Task: estimate the harmonic transition-state theory on rev-vdW-DF2 result for the reaction RuO(tmm)* → RuO* + tmm* on Ru(10-11) (tmm: trimethylenemethane) (remark: this method missed its lab check on barriers; DFT didn't follow the whole path).
Answer: log10 of the forward rate constant in s⁻¹ at 200 °C 6.3, log10 of the forward rate constant in s⁻¹ at 300 °C 7.5, log10 of the forward rate constant in s⁻¹ at 400 °C 8.3 and log10 of the reverse reaction rate per site in s⁻¹ at unit coverages and 300 °C 8.2

Q: What does r2SCAN+rVV10//rev-vdW-DF2 give for the surface reaction Ti(CH3CH(CH3)O)4(ads) → Ti(CH3CH(CH3)O)3(ads) + CH3CH(CH3)O(ads) on Al3Ti(110) with Al termination (remark: the same calculation in rev-vdW-DF2 missed its lab check)?
A: The activation energy (Ea) relative to the adsorbed reactant state is 0.86 eV and the transition-state energy relative to the gas-phase reactant is -2.62 eV.

Q: What does transition-state theory on optB88-vdW//r2SCAN+rVV10 give for the reaction MoOCl4 → MoOCl3* + Cl* at a full inhibitor layer of trimethoxy(propyl)silane (bound by Si(nPr)(OMe)3 → SiC5H13O2* + CH2O* + ½ H2; 2.0 per nm²) on bare Mo(110) (1.54 nm² cell, gas at 10 Pa) (remark: not checked against measurements; an unconfirmed saddle; the inhibitors move aside, over an unknown barrier; with estimated vibrations)?
A: The Arrhenius activation energy of the surface reaction starting from the adsorbed state at 400 °C is 0.18 eV, the log10(k/s⁻¹) from the adsorbed state at 400 °C is 11.9, the log10 of the rate constant of the reverse reaction in s⁻¹ at 400 °C is 12.3 and the log10(r_fwd / s⁻¹) per site at 400 °C, reverse reaction neglected is 4.1.

Q: What does PBE0-D3(BJ)//ωB97X-D3(BJ) give for the gas-phase dissociation MnS2 → MnS + S (remark: not checked against measurements)?
A: The BDE(0 K) is 2.94 eV.

Q: What does DD-PBE0 on HSE06 geometries give for interstitial F next to interstitial F in InGaZnO4 in P2/m (Ga and Zn ordered in rows, charge -1, spin 1/2, about Cs symmetry, nucleus: Ga with 1 F at 1.89 Å and 5 O at 1.91 to 2.11 Å, 1.91 Å from the atom with the most spin, mean of 2 alike) (remark: this charge is never the stable one)?
A: The ⁶⁹Ga quadrupole coupling constant is -23.7 MHz and the Voronoi atomic spin population ρ is -0.007 electrons.

Q: What does r2SCAN+rVV10 give for EtSH adsorbed on bare MgO(100) (coverage 0.71 per nm², intact) (remark: not checked against measurements)?
A: The adsorption energy, defined as E(adsorbate/surface) − E(surface) − E(free adsorbate) is -0.54 eV.

Q: What does r2SCAN give for Se on Ir's site at the intrinsic stacking fault on (111) in Ir in Fm-3m (remark: this method missed its lab check; a lower structure may be missing)?
A: The Δγ per 1% of sites (dilute random solution estimate) is -32.8 mJ/m².

Q: What does r2SCAN give for Lu-doped wurtzite AlN with Lu on 33.3% of cation sites ((0001) film at -1% biaxial strain, one quasi-random Al32Lu16N48 cell, uniform polarization reversal through the layered hexagonal structure) (remark: not checked against measurements)?
A: The switching barrier Eb is 389.3 meV per formula unit, the energy of the switched state referenced to the as-built state, dopants staying on the same sites is 2.3 meV per formula unit and the c-axis spontaneous polarization, half the polarization change on switching is 115.1 μC/cm².

Task: estimate the HSE06 result for O on N's site next to P on Si's site in β-Si3N4 in P63/m (in its lowest form at each charge) (remark: the pair may not be bound; not checked against measurements).
Answer: lowest eigenvalue of the elastic dipole tensor in charge state +2, with the Fermi level at the VBM (positive for lattice expansion) -6.9 eV, intermediate principal value of the force dipole tensor (elastic dipole, positive for dilation of the crystal) in the +2 charge state, EF at the valence band top -4.8 eV and P1 in the +2 charge state for EF = Ev (elastic dipole principal values ordered P1 ≥ P2 ≥ P3, positive for dilatation of the crystal) -3.0 eV

Task: estimate the ωB97X-D3(BJ) result for gaseous triplet NiH(NH2)(PF3)3 (remark: a species has a lower, rearranged form; a species is a high-lying triplet, not what would really form).
Answer: electric dipole magnitude 1.43 D

Task: estimate the harmonic transition-state theory on RPBE//rev-vdW-DF2 result for the abstraction of one CH3CH(CH2)CH3 ligand from Al(CH3CH(CH2)CH3)3Cl* by Rh(PF3)2* to yield Al(CH3CH(CH2)CH3)2Cl* and Rh(CH3CH(CH2)CH3)(PF3)2* on Al/Rh-terminated RhAl(110).
Answer: common logarithm of the rate constant of the forward reaction in s⁻¹ per site, at 200 °C and unit coverages -3.5, common logarithm of the rate constant of the forward reaction in s⁻¹ per site, at 300 °C and unit coverages -0.7 and common logarithm of the rate constant of the forward reaction in s⁻¹ per site, at 400 °C and unit coverages 1.3

Task: estimate the r2SCAN+rVV10//rev-vdW-DF2 result for the reaction 4 CoAl(s) + Co(acac)3(g) → 2 Al2O3(s) + 5 Co(s) + 39/4 C(s) + 21/4 CH4(g) (acac: acetylacetonate) (remark: this method missed its lab check, putting depositions too far uphill).
Answer: electronic energy of reaction -20.88 eV, ΔG_rxn (200 °C, each gas at 1 bar) -23.10 eV, ΔG_rxn (300 °C, each gas at 1 bar) -23.48 eV and ΔG_rxn (400 °C, each gas at 1 bar) -23.82 eV